DFT results

[rev-vdW-DF2] hydroxylated α-cristobalite SiO₂(101) (single silanols, 4.9 OH/nm²), band of the Si-O stretch of OH bonded to Si (mixed with the bend of OH bonded to Si; motion of the slab's own bonds; the 3rd highest in wavenumber of 3 such; one mode per cell) at the reacting site after the step O-H* + SiPh(OMe)3 → O-SiPh(OMe)2* + MeOH, cell covering 1.6 square nanometres (remark: such values missed their lab check in r2SCAN+rVV10; the product may have lower forms): harmonic frequency = 877 cm⁻¹
[rev-vdW-DF2] clean Mo(110), band of the umbrella of CH3 bonded to Mo and Si (mixed with the antisymmetric deformation of CH3 bonded to Mo and Si; 2 modes per cell) at the reacting site before the step F* + SiMe3* → SiMe3F (earlier: SiMe3F dissociates at its bond to F), cell covering 1.1 square nanometres (remark: such values missed their lab check in r2SCAN+rVV10): harmonic vibrational frequency (intensity-weighted average) = 1304 cm⁻¹
[HSE06 at r2SCAN's lattice] ferroelectric orthorhombic hafnia, nitrogen-nitrogen pair (NO–NO), charge +3, at a 3-fold site of O and a 4-fold site of O, C1 symmetry, local vibrational mode: the only one, mainly a stretch of N-N (remark: its lab check passed, but had no case like this): harmonic vibrational frequency = 2036 cm⁻¹
[DFT-PBEsol] otherwise hydrogen-covered silicon (110) face, band of the antisymmetric Sn-H stretch of SnH3 bonded to Si (one mode per cell) at the reacting site after the step SnH4(g) → SnH3* + H* (at two bonded surface atoms (bare Si and bare Si)), cell covering 1.3 square nanometres (remark: the product may have lower forms): harmonic frequency = 1855 cm⁻¹